Simulation summary

Task: estimate the PBEsol result for a (100)-oriented tetragonal Rb₂KTcO₄ surface (space group I4̄) (9.5 Å film) (remark: doubtful: the gap is so narrow that the bands may be crossed or inverted).
Answer: theoretical lowest direct bandgap 0.256 eV

Q: What does r2SCAN give for a (001)-oriented orthorhombic Ti₂Al surface (space group Pnma) (12.6 Å film)?
A: The WF is 3.70 eV.

Q: What does WC give for the (001) surface of MoCo2 (space group Cmcm) (10.2 Å film) (remark: doubtful: it includes the strain energy of another functional's geometry)?
A: The specific surface energy is 3.06 J m⁻².

Q: What does mBEEF give for Mg3HgSe4 (space group P-43m)?
A: The heat of formation is -1.11 eV per atom.

Q: What does r²SCAN0 give for cubic ordered ZrAuAl₀.₂₅Ga₀.₇₅ (space group P4̄3m)?
A: The theoretical bandgap energy is 1.70 eV.

Task: estimate the BEEF-vdW result for a (100)-oriented tetragonal ZrNi₂Cu surface (space group I4/mmm) (3.8 Å film) (remark: doubtful: it includes the strain energy of another functional's geometry).
Answer: specific surface energy 1.90 J m⁻²

Q: What does SevenNet-0 (machine-learned potential) give for a (001)-oriented monoclinic ordered Cd₀.₅Zn₀.₅GeO₃ surface (space group C2/c) (5.3 Å film)?
A: The specific surface energy is 1.20 J m⁻².

Q: What does r²SCAN+rVV10+SOC give for a (100)-oriented orthorhombic TaW₃ surface (space group Immm) (9.5 Å film)?
A: The average DOS within approximately ±0.2 eV of the Fermi level is 0.653 states/eV per atom.